kesterite Cu2ZnSnSe4 (space group I-4), Y substituting for Sn, 1 in 4 / DFT-r2SCAN / lattice constant a: 5.691 Å / lattice constant c: 11.53 Å / mean distance from the doped site to its 4 nearest neighbours: 2.712 Å / change in volume per atom: 0.950 %
CdZn$_2$Te$_3$ (space group P3m1), neutral vacancy on the Zn sublattice (site 4 of 4), 36-atom cell / DFT-r2SCAN / mean outward shift of the defect site's first shell of neighbours: -0.116 Å / largest shift of a host atom: 0.306 Å
SrIrRh$_2$Ga$_4$ (space group R-3m), Na substitutional on Sr, 1 in 4 / DFT (LDA) (remark: doubtful: it includes the strain energy of another functional's geometry) / substitution energy: 1.6 eV
Sc$_2$TaNbGe$_2$ (space group P-4m2) / HSEsol / density of states within about 0.2 eV of the Fermi level: 0.785 states/eV per atom
RhSbSe$_4$ (space group C2/m), 2D form, 3 layers / DFT-r2SCAN / ionization potential: 5.7 eV
ZrSSe (space group Pnma) / DFT-HSE06 / volume: 22 Å³/atom
In$_6$Ga$_2$As$_5$Sb$_3$ (space group Pm), Sn substitutional on As (site 3 of 5), 1 in 10 / OFR2 / calculated gap between filled and empty levels: 0.000 eV
Sc$_2$InN$_3$ (space group Pmmn) / DFT-HSE06 / calculated smallest direct gap: 2.123 eV
Ag5Ge2O6 (space group P-31m), neutral Ge-on-Ag antisite (10-fold site), 39-atom cell / r2SCAN+D3(BJ)-ATM / density of states within about 0.4 eV of the Fermi level: 0.159 states/eV per atom
K3WS4 (space group I-43m), (001) surface, 7.6 Å film / r2SCAN+SOC (remark: doubtful: it includes the strain energy of another functional's geometry) / surface energy: 0.3 J/m2
SrNi$_2$Si$_2$ (space group I4/mmm) / HISS / calculated band gap: 0.0 eV
PdAu$_6$Sn (space group P-6m2) / DFT-r2SCAN / density of states within about 0.4 eV of the Fermi level: 0.314 states/eV per atom